formula & symmetry & method & V/N [Å³/atom] \\
\hline
La3Pt7B2 & R-3m & r2SCAN & 17.4 \\
CaNiZn11 & C2/m & r2SCAN & 14.9 \\
Ag3NpCl7 & Cm & r²SCAN+U & 28.8 \\
Tl2Hg3F8 & C2/m & r2SCAN & 20.0 \\
Pd3CuSb & P2_1/m & r2SCAN & 15.5 \\
AgCrO3F & C2/m & r2SCAN & 14.7 \\
RaPo & Fm-3m & r²SCAN+rVV10 & 49.6 \\
C16H22N2 & P-1 & r²SCAN+rVV10 & 8.0 \\